Calculated properties

At the B3LYP-D4/C-PCM level, the intermediate in the aqueous oxidation of the Si-H bond of Si(OSiH3)3-H (a cluster model of silicon's native oxide) by ClO⁻ (3 further explicit waters, etchant at 1 mol/L, multistep oxidation; at this point: adduct) shows an internuclear distance of the scissile Si–H bond to the leaving group of 1.486 Å. According to HISS, V_O + H near the interface of a-Al2O3 on a-InGa3Zn2O8 (within non-crystalline InGa3Zn2O8, 4.9 Å from interface no. 1) (remark: one site in one model; the glass itself may hold the carrier; the passivant doesn't stay bonded at the defect; includes a wider rearrangement of the stack; its depth differs with its charge; the same calculation in HSE06 missed its lab check) has a (+3/+1) charge transition level above the a-InGa3Zn2O8 VBM of 3.21 eV. According to DFT-HSE06, the point defect V_N in h-BN (at the measured lattice, charge 0, spin 1/2, about Cs symmetry, nucleus: B with 2 N at 1.46 to 1.48 Å, 2.42 Å from the atom with the most spin, mean of 2 alike) (remark: in a test radical the isotropic part was over 25% off the all-electron value) has an a_iso(¹¹B) of 47.3 MHz and an axial part b of the boron-11 hyperfine tensor (where A∥ = a + 2b) of 11.6 MHz. According to DFT (LDA), an antiparallel MoS2/WS2 van der Waals bilayer with stacking sequence AbA/BaB (bottom layer first) (sites lettered from the bottom, anions in capitals, strained to a common lattice, in an applied vertical field D/ε0, positive upward, atoms held fixed, steps are vacuum above minus below, without the applied field's own drop) (remark: not checked against measurements) has a potential step at an applied field of -2 V/nm of -2028.0 mV, a potential step at an applied field of -1 V/nm of -993.7 mV, a potential step at an applied field of -0.4 V/nm of -373.2 mV, a potential step at an applied field of 0 V/nm of 40.5 mV, a potential step at an applied field of 0.4 V/nm of 454.1 mV and a potential step at an applied field of 1 V/nm of 1074.9 mV. At the r2SCAN+rVV10 + transition-state theory with a kT/h prefactor level, a regular Si-O bond near the interface of nitrided SiO2 on 4H-SiC(11-20) (0.7 Å into the amorphous SiO2 from interface 1, total charge 0, reaction: Si-O + H2 → Si-H + H-O) (remark: one path at one site in one model; not checked against measurements) shows a log10 of the zero-point-energy-corrected forward reaction frequency in Hz (s⁻¹) at 125 °C of -18.4, a log10 of the zero-point-energy-corrected forward reaction frequency in Hz (s⁻¹) at 400 °C of -5.4, a zero-point-corrected log10 of the reverse reaction rate in s⁻¹ at 125 °C of 7.6 and a zero-point-corrected log10 of the reverse reaction rate in s⁻¹ at 400 °C of 10.0. At the DFT-r2SCAN level, hydrogen interstitial at the I_1 intrinsic stacking fault on the (0001) plane in Ru [P6_3/mmc, hexagonal] shows a net atomic charge of H from Bader analysis, lowest-energy site in the fault of -0.22 e, a nearest-neighbour distance of H at the lowest-energy site in the fault of 1.921 Å, a QTAIM charge of H at a site remote from the fault of -0.23 e, a shortest bond length of H in the bulk-like region away from the fault of 1.924 Å and a relaxation volume at a bulk-like site far from the fault plane of 2.2 Å^3. At the optB88-vdW//r2SCAN+rVV10 level, (cyclopentadienyl)tris(dimethylamido)hafnium adsorbed on a full inhibitor layer of benzotriazole (bound by benzotriazole + OH* → C6H4N3* + H2O; 2.1 per nm²) on amorphous SiO2 with 4.1×10¹⁴ OH/cm² (1.45 nm² of surface per supercell) (remark: not checked against measurements; one patch of a glass that a learned potential made; the slab has a lower form) shows an E_ads of the molecule (negative = bound) of -1.36 eV. At the HSE06 on r2SCAN geometries level, an In atom (bonded to 5 O at 2.04 to 2.35 Å) in amorphous 2:2:1 indium-gallium-zinc oxide (melt-quench model no. 6, without defects) (remark: such values missed their lab check, which had only other elements; a learned potential made the glass) shows a C_Q (e²qQ/h) of ¹¹⁵In of -358 MHz. At the r2SCAN+rVV10 level, one Xe atom in hydrogenated amorphous silicon carbide (SiC:H) with 42% H (modelled as Si40C44H60) (at one cell's lowest site, centred 2.51 Å from the nearest atom of the undisturbed glass, closest contact Xe to H 2.63 Å, at rest) (remark: the glass is a bond-switching model) shows a harmonic wavenumber ν̃ of the highest-frequency guest mode in a rigid glass matrix of 100 cm^-1, a 2nd highest harmonic eigenfrequency of the guest with the glass immobilised of 60 cm^-1 and an ω_harm of the guest (3rd highest mode, fixed host) of 30 cm^-1. According to r2SCAN on r2SCAN+rVV10 geometries, a surface Cu atom (bonded to 9 Cu, and to Ga of the adsorbate; level with the adsorbate-free surface's top heavy atom; one of 3 alike) beside intact adsorbed GaEt3 on bare Cu(111) (coverage 1.14 per nm²) has a ground-state partial charge on Cu from Bader analysis of -0.01 e and a q_Bader(Cu) with the core hole (hole charge included) of 0.49 e. At the DFT-PBEsol level, randomly placed Si vacancies in TaSi2 [P6222] (5.8 per 100 lattice sites, or 9% of the Si sites) shows a typical d_NN(Ta–Ta) of 3.18 Å, a typical distance d(Ta–Si) to the closest Si atom of 2.58 Å and a typical d_NN(Si–Si) of 2.54 Å. At the r2SCAN+rVV10 on rescaled rev-vdW-DF2 geometries level, nickel substituted for one ruthenium atom 2.2 Å beneath the CsCl-type RuSi(110) surface terminated by both ruthenium and silicon (remark: the same calculation in rev-vdW-DF2 missed its lab check on pure metals) shows a substitutional defect formation energy E_f (μ_Ni from ferromagnetic bulk Ni, μ_Ru from bulk Ru) of 0.85 eV and a segregation energy relative to the equivalent site 4.2 Å below the surface (negative if this site is favored) of -0.43 eV.